DFT results

[RPBE-D3(0) on r2SCAN+rVV10 geometries] one Cl atom on free-standing monolayer 1H-WS2 with one S vacancy in the upper face, where it lands from below: net spin magnetisation = 1 μB
[HSE06] N on O's site near the interface of amorphous Al2O3 on amorphous InGa3Zn2O8, 1.2 Å into the amorphous Al2O3 from interface 1, at a site bonded to 2 Al + 1 Ga (remark: one site in one model): total spin magnetization in charge state -1 = 0.00 μB, d_min of the N atom (bond to Al, q = -1) = 1.819 Å, intrinsic atomic orbital charge, N atom, q = -1 = -1.11 e
[r2SCAN+rVV10] one Si atom on free-standing monolayer h-BN with a four-atom hole (one N and its three neighbours) whose 6 rim atoms each carry one H, at the transition state for passing through: net spin magnetisation = 0.00 μB
[HSE06] V_O + 2H defect close to the interface of SiO₂ on the polar faces of GaN, Ga-face (0001) GaN/a-SiO₂ interface 1, 2.5 Å into the SiO₂ (remark: one site in one model; the passivant doesn't stay bonded at the defect; the defect moves or rebonds away from this site): total spin magnetization in charge state +4 = 0.00 μB
[HSE06] substitutional carbon defect (C_Si) near the SiO₂-on-SiC interface (4H polytype, (11̄00) plane), 4H-SiC region, 2.1 Å from interface no. 2, 4 C in the site's first coordination shell (remark: one site in one model): total spin magnetization in charge state 0 = 0.00 μB, distance from the C atom to its nearest bonded neighbour, C, charge state 0 = 1.631 Å, intrinsic atomic orbital charge, C atom, q = 0 = 0.09 e
[HSE06] single oxygen vacancy flanked by 2 N that substitute for 2 O, near the interface of amorphous Al₂O₃ on amorphous InGaZn₄O₇, d_int = 0.1 Å (in a-Al₂O₃, from interface #1) (remark: one site in one model; involves a charge at which two N have bonded as N2 or its anion): total spin magnetization in charge state +6 = 0.00 μB
[HSE06] an N vacancy near the interface of Si3N4 on the polar faces of GaN, 2.2 Å into the amorphous Si3N4 from interface 2, the N face, (000-1), of GaN against Si3N4, at a site bonded to 3 Si (remark: one site in one model; its rebonding leaves an atom further out short of a bond): total spin magnetization in charge state +3 = 0.00 μB, minimum Si–Si distance across the vacancy (q = +3) = 2.53 Å
[HSE06] Ga_Si near the Si₃N₄/Al₀.₂₅Ga₀.₇₅N polar-face interfaces, 0.8 Å into the amorphous Si3N4 from interface 2, the N face, (000-1), of Al0.25Ga0.75N against Si3N4, at a site bonded to 4 N (remark: one site in one model): total spin magnetization in charge state 0 = 1 μB, d_min of the Ga atom (bond to N, q = 0) = 1.816 Å, intrinsic atomic orbital charge, Ga atom, q = 0 = 0.83 e, highest Hirshfeld atomic spin density, on N, q = 0 = 0.69 μB